First-principles data

Task: estimate the HSE result for orthorhombic MoPt3 (space group Pmmn).
Answer: formation energy from the elements -0.33 eV atom⁻¹

Q: What does HSE give for trigonal Fe2Sn (space group P-3m1) (magnetic ordering: ferromagnetic)?
A: The D(E) averaged from about 0.4 eV below to about 0.4 eV above E_F is 0.328 states/eV per atom, the spin polarization P close to the Fermi level is -44.94 % and the maximum site-projected spin moment is 3.052 Bohr magnetons.

Task: estimate the PET-OMAD-S (machine-learned potential) result for trigonal Ga4NPAs2 (space group P3m1).
Answer: formation energy from the elements -0.19 eV atom⁻¹

Q: What does HSE06@PBE give for monoclinic W2S3Se (space group Cm) (biaxially strained by +2.4% in the (100) plane, cell otherwise fixed)?
A: The calculated bandgap energy is 1.13 eV.

Q: What does BEEF-vdW give for cubic MgCd3Po4 (space group P-43m)?
A: The volume is 40.4 Å³/atom.

Task: estimate the DFT-LDA result for hexagonal VPb2 (space group P6222) (remark: not the ground state).
Answer: D(E) averaged from about 0.2 eV below to about 0.2 eV above E_F 1.431 states/eV per atom, spin polarization P close to the Fermi level 41.51 % and maximum site-projected spin moment 3.078 Bohr magnetons

Task: estimate the r²SCAN result for Pd3AuSn2Sb6 (space group R-3).
Answer: formation energy from the elements -0.25 eV atom⁻¹

Task: estimate the GGA-PBEsol result for trigonal KFeAlH6 (space group P312).
Answer: bulk modulus K 49 GPa

Q: What does r²SCAN give for monoclinic Mg3Y2LuN3O3 (space group C2/m) (at the lattice parameters of Mg3LuSc2N3O3)?
A: The bulk modulus K is 260 GPa.

Q: What does HSE06+D3 give for cubic Xe (space group Fm-3m)?
A: The volume is 72.4 Å³/atom.

Q: What does PET-OMat-S (machine-learned potential) give for Sr3As2 (space group Fdd2)?
A: The G_H is 12.18 GPa, the Young's modulus (Voigt–Reuss–Hill average) is 31.92 GPa, the ΔE relative to P-3m1 is 65.34 meV/atom, the ν_VRH is 0.310, the polycrystalline longitudinal elastic wave velocity v_l is 3.482 km/s and the aggregate shear-wave velocity V_S is 1.827 km/s.

Task: estimate the PBEsol0 result for trigonal Mg3Cd2ZnSe6 (space group P3m1).
Answer: calculated bandgap energy 2.72 eV